Computed values

At the RPBE//r2SCAN+rVV10 level, the etch step (*O)2(*S)SiF + HF(g) + HF(g) → (*O)(*S)SiF2 + *OH + HF(g) (HF breaking the Si-O back bond, with a second HF as the proton's relay; S in place of one of the site's O neighbours) on α-cristobalite SiO₂(101) with a single-silanol density of 4.9 × 10^14 cm⁻² (in-plane supercell area: 1.63 nm2) (remark: r2SCAN+rVV10 missed its lab check on barriers; a higher saddle may lie on the way) shows an activation barrier relative to the adsorbed state of 1.86 eV, an E_TS − E_separated reactants of 1.20 eV and a barrier for the reverse step, starting from the adsorbed products of 1.07 eV.

According to RPBE//r2SCAN+rVV10, the reaction H2(g) + Cl* → H* + HCl(g) (exchange with a surface group; the two bonds swap partners) at a surface Si atom on biaxially strained Cl-covered Si(001)-(2×1), ε = +3.0% (2.51 nm² simulation cell) (remark: not checked against measurements) has an activation barrier relative to the adsorbed state of 2.20 eV, an E_TS − E(separated reactants) of 2.22 eV and a ΔE‡_rev (adsorbed products) of 1.64 eV.